DFT-PBE run on Hf2 O8 Sn1 Ti1 [#3], N_O (site 4 of 4), 1/32 substitution finished: total spin moment per cell = 1 Bohr magnetons, largest single-site spin moment (m_max) = 0.604 Bohr magnetons